DD-PBE0 on HSE06 geometries predicts that Fe on the Ga site (Fe_Ga) in GaN (gallium nitride) (charge 0, spin 5/2, about C3v symmetry, nucleus: Ga with 4 N at 1.94 to 1.95 Å, 3.19 Å from the atom with the most spin, mean of 6 alike) (remark: the isotropic part lacks core polarization) has an isotropic hyperfine parameter a(⁶⁹Ga) of 7.01 MHz and a dipolar hyperfine coupling T(⁶⁹Ga) (A∥ = A_iso + 2T) of 0.99 MHz.

PBE0-D3(BJ)/SMD//B3LYP-D4 gives the Ge–H bond-breaking reaction of Ge(OH)3-H with HF in water (3 further explicit waters, etchant at 1 mol/L, associative path) (remark: this method missed its lab check) a Gibbs energy change ΔG for forming the prereaction complex from the separated reactants at 25 °C of 18.5 kJ/mol, a G_rel of the 1st TS (Ge–F formation with 2-fold H transfer, 25 °C, separated reactants as reference) of 44.0 kJ/mol, a relative Gibbs energy of the intermediate adduct (25 °C, separated reactants taken as zero) of 40.7 kJ/mol, a Gibbs energy change from the separated reactants to transition state 2 (Ge–H bond scission accompanied by hydrogen transfer) at 25 °C of 115.9 kJ/mol and a G_rel of the product complex (25 °C, reference: infinitely separated reactants) of 5.2 kJ/mol.

DFT-r2SCAN gives H trapped at a vacancy in hexagonal Zr (zirconium) (P63/mmc, #194) (remark: not checked against measurements) a log10 of the vacancy-to-host-atom ratio at which half of the hydrogen is trapped at 100 °C of -4.5, a log10 of the vacancy-to-host-atom ratio at which half of the hydrogen is trapped at 400 °C of -2.7 and a log10 of the vacancy-to-host-atom ratio at which half of the hydrogen is trapped at 800 °C of -1.8.

DFT-r2SCAN predicts that a Rh self-interstitial (Rh_i) in cubic RhAl (rhodium aluminide) (Pm-3m, #221) (remark: not checked against measurements) has a ΔVm of 1.0 Å3, an attempt frequency from Vineyard theory of 0.95 THz and a magnitude of the imaginary frequency at the saddle point of 2.0 THz.